initially clean AlN(10-10) with 3.2 adsorbed HBr molecules per nm², 0.93 nm² cell / r2SCAN+rVV10 (remark: from a provisional projection) / mean Br-Al ICOHP for added Br bonded to 1 Al -6.47 eV / ICOBI_avg (Br–Al) for added Br with 1 Br–Al bonds 0.83
initially bare Al(111), after adsorbing 10.9 Br per nm², 0.83 nm² cell / r2SCAN+rVV10 (remark: a rebuilt layer, which a real surface needn't reach; from a provisional projection) / mean Br-Al ICOHP for added Br bonded to 1 Al -6.60 eV / ICOBI_avg (Br–Al) for added Br with 1 Br–Al bonds 0.93
HBr-modified α-Al$_{2}$O$_{3}$(0001) (0.7 molecules/nm² adsorbed on the bare surface), 1.37 nm² cell / r2SCAN+rVV10 (remark: from a provisional projection) / mean Br-Al ICOHP for added Br bonded to 1 Al -7.01 eV / ICOBI_avg (Br–Al) for added Br with 1 Br–Al bonds 0.91